rutile MgF2 (P42/mnm), Sr on Mg's site, with the pure elements as reservoirs; rev-vdW-DF2 with HSE06 band edges (remark: not converged with the cell's size; not checked against measurements); formation energy with the Fermi level at midgap 0.66 eV; preferred defect charge q with the electron chemical potential at mid-gap 0.00 e
trigonal LiNbO3, molybdenum at the lithium position, Δμi = 0 for all elements, relative to the elemental phases; HSE06 hybrid DFT (remark: an unsure finite-size correction; a hybrid suits this metal reservoir poorly; not checked against measurements); formation energy with the Fermi level at midgap -0.65 eV
ordered Mg0.5Zn0.5O (Pmc21), cerium at the magnesium position, ordered compound, μi set to the pure elements; r²SCAN with HSE06 band edges (remark: an unsure finite-size correction; not checked against measurements); formation energy with the Fermi level at midgap -1.80 eV; preferred defect charge q with the electron chemical potential at mid-gap 2 e
YAG (Y3Al5O12) (Ia-3d), lead at the aluminum position, substitutional 16a site bonded to 6 O, mean bond length at the site 1.92 Å, atoms exchanged with the pure elemental phases; rev-vdW-DF2 with HSE06 band edges (remark: not checked against measurements); formation energy with the Fermi level at midgap 7.41 eV; preferred defect charge q with the electron chemical potential at mid-gap 1 e
ordered Ga0.75Al0.25P (P-43m), manganese at the aluminum position, ordered compound, μi set to the pure elements; r²SCAN with HSE06 band edges (remark: not checked against measurements); formation energy with the Fermi level at midgap 0.98 eV; preferred defect charge q with the electron chemical potential at mid-gap -1 e
zinc blende ZnTe, iridium at the zinc position, Δμi = 0 for all elements, relative to the elemental phases; rev-vdW-DF2 with HSE06 band edges (remark: not checked against measurements); formation energy with the Fermi level at midgap 3.10 eV; preferred defect charge q with the electron chemical potential at mid-gap 0.00 e
rhombohedral Bi2Se3, antimony at the selenium position, 6c Wyckoff site, 3-fold coordinated by bismuth at 2.85 Å on average, optimal growth conditions for incorporation, antimony and selenium chemical potentials of 0 and -0.71 eV relative to the pure elements; r²SCAN+rVV10 with HSE06 band edges (remark: not checked against measurements); formation energy with the Fermi level at midgap 0.66 eV
HfSiO4 (I41/amd), manganese at the silicon position, Δμi = 0 for all elements, relative to the elemental phases; rev-vdW-DF2 with HSE06 band edges (remark: not checked against measurements); formation energy with the Fermi level at midgap 4.69 eV; preferred defect charge q with the electron chemical potential at mid-gap 0.00 e
ordered AlSb0.125As0.875 (F-43m), nitrogen in an interstitial position, ordered compound, μi set to the pure elements; r²SCAN with HSE06 band edges (remark: a lower state may be missing; not checked against measurements); formation energy with the Fermi level at midgap 1.29 eV; preferred defect charge q with the electron chemical potential at mid-gap 0.00 e
In4AsP3 (P-43m), Bi on P's site, an ordered alloy, with the pure elements as reservoirs; rev-vdW-DF2 with HSE06 band edges (remark: not checked against measurements); formation energy with the Fermi level at midgap 1.16 eV; preferred defect charge q with the electron chemical potential at mid-gap 0.00 e
ordered Hf0.5Zr0.5O2 (P-1), calcium at the zirconium position, ordered compound, μi set to the pure elements; rev-vdW-DF2 with HSE06 band edges (remark: not checked against measurements); formation energy with the Fermi level at midgap 3.18 eV; preferred defect charge q with the electron chemical potential at mid-gap -2 e
Pb2ZrTiO6 (R3m), Pd on Pb's site, on the 3a site with 9 O neighbours at a mean 2.77 Å, with the pure elements as reservoirs; rev-vdW-DF2 with HSE06 band edges (remark: a lower state may be missing; not checked against measurements); formation energy with the Fermi level at midgap 2.49 eV; preferred defect charge q with the electron chemical potential at mid-gap 0.00 e
InAlP2 (P-4m2), Cd on In's site, with the pure elements as reservoirs; r²SCAN with HSE06 band edges (remark: not checked against measurements); formation energy with the Fermi level at midgap 0.62 eV; preferred defect charge q with the electron chemical potential at mid-gap -1 e
tetragonal perovskite BaTiO3, beryllium at the titanium position, Δμi = 0 for all elements, relative to the elemental phases; rev-vdW-DF2 with HSE06 band edges (remark: the perfect host is probably unstable at 0 K; not checked against measurements); formation energy with the Fermi level at midgap 5.01 eV; preferred defect charge q with the electron chemical potential at mid-gap -2 e
zinc-blende InSb (F-43m), interstitial Pd, with the pure elements as reservoirs; r²SCAN+rVV10 with HSE06 band edges (remark: an unsure finite-size correction; a lower state may be missing; not checked against measurements); formation energy with the Fermi level at midgap 0.45 eV; preferred defect charge q with the electron chemical potential at mid-gap 0.00 e
MgAl2O4 spinel, potassium at the aluminum position, Δμi = 0 for all elements, relative to the elemental phases; HSE06 hybrid DFT (remark: not checked against measurements); formation energy with the Fermi level at midgap 8.37 eV; preferred defect charge q with the electron chemical potential at mid-gap -2 e; ΔEf(q = +2) with the Fermi energy at the VBM 11.21 eV; ΔEf(q = +1) with the Fermi energy at the VBM 11.32 eV; ΔEf(q = 0) with the Fermi energy at the VBM 12.11 eV; ΔEf(q = -1) with the Fermi energy at the VBM 13.71 eV
ordered Ga0.875Al0.125As (F-43m), scandium at the aluminum position, ordered compound, μi set to the pure elements; r²SCAN with HSE06 band edges (remark: not checked against measurements); formation energy with the Fermi level at midgap -0.30 eV; preferred defect charge q with the electron chemical potential at mid-gap 0.00 e
Al7BN8 (Cm), scandium at the boron position, ordered compound, μi set to the pure elements; HSE06 hybrid DFT (remark: a hybrid suits this metal reservoir poorly; not checked against measurements); formation energy with the Fermi level at midgap -3.22 eV; preferred defect charge q with the electron chemical potential at mid-gap 0.00 e; ΔEf(q = 0) with the Fermi energy at the VBM -3.22 eV
ordered Mg0.125Zn0.875Se (F-43m), strontium at the magnesium position, ordered compound, μi set to the pure elements; HSE06 hybrid DFT (remark: not checked against measurements); formation energy with the Fermi level at midgap 0.16 eV; preferred defect charge q with the electron chemical potential at mid-gap 0.00 e; ΔEf(q = 0) with the Fermi energy at the VBM 0.16 eV
Al2SbAs (P-4m2), Sr on Al's site, an ordered alloy, with the pure elements as reservoirs; r²SCAN+rVV10 with HSE06 band edges (remark: not converged with the cell's size; not checked against measurements); formation energy with the Fermi level at midgap 0.64 eV; preferred defect charge q with the electron chemical potential at mid-gap -1 e
tetragonal PbTiO3, potassium at the titanium position, Δμi = 0 for all elements, relative to the elemental phases; r²SCAN with HSE06 band edges (remark: not converged with the cell's size; not checked against measurements); formation energy with the Fermi level at midgap 7.06 eV; preferred defect charge q with the electron chemical potential at mid-gap -3 e
orthorhombic SrBi2Ta2O9 (Cmc21), barium at the strontium position, Δμi = 0 for all elements, relative to the elemental phases; rev-vdW-DF2 with HSE06 band edges (remark: not checked against measurements); formation energy with the Fermi level at midgap 0.42 eV; preferred defect charge q with the electron chemical potential at mid-gap 0.00 e
ordered AlSb0.75As0.25 (P-43m), phosphorus at the aluminum position, ordered compound, μi set to the pure elements; HSE06 hybrid DFT (remark: not checked against measurements); formation energy with the Fermi level at midgap 2.28 eV; preferred defect charge q with the electron chemical potential at mid-gap 0.00 e; ΔEf(q = +2) with the Fermi energy at the VBM 1.35 eV; ΔEf(q = +1) with the Fermi energy at the VBM 1.64 eV; ΔEf(q = 0) with the Fermi energy at the VBM 2.28 eV
Si2CN4 (Aea2), silver at the carbon position, Δμi = 0 for all elements, relative to the elemental phases; HSE06 hybrid DFT (remark: not checked against measurements); formation energy with the Fermi level at midgap 6.61 eV; preferred defect charge q with the electron chemical potential at mid-gap -2 e; ΔEf(q = +1) with the Fermi energy at the VBM 6.07 eV; ΔEf(q = 0) with the Fermi energy at the VBM 7.51 eV; ΔEf(q = -1) with the Fermi energy at the VBM 9.59 eV; ΔEf(q = -2) with the Fermi energy at the VBM 12.39 eV